First-principles data

| Crystal | Space group | Case | Theory | Remark | E_vac − E_VBM [eV] |
|---|---|---|---|---|---|
| In3AsS3 | Cm | (010) surface, 8.1 Å film | LDA | - | 6.08 |
| monoclinic Hf1 Se1 Te1 | Pm | free-standing 2D crystal, 2 monolayers | HSE12s | - | 5.19 |
| cubic Ir1 P1 Te1 | P2_13 | (001) face, 12.0 Å thick layer | r2SCAN | - | 5.05 |
| RbBrF2 | R-3m | (11-20) surface, 6.8 Å film | r2SCAN | - | 6.15 |
| monoclinic Ca2 La1 O6 Sb1 | P2_1/c | (001) face, 8.2 Å thick layer | HSE06 | doubtful: the cells may differ in a second way, such as a distortion that only some of them made, so their differences needn't come from the stated change | 5.65 |
| hexagonal cadmium monoxide | P6_3/mmc | (0001) face, 9.5 Å thick layer | PBEsol | - | 5.38 |
| MgCuP | F-43m | (110) surface, 8.2 Å film | optB88-vdW | - | 3.69 |
| orthorhombic zinc metatitanate | Cmc2_1 | (110) face, 11.8 Å thick layer | r2SCAN+rVV10 | - | 7.34 |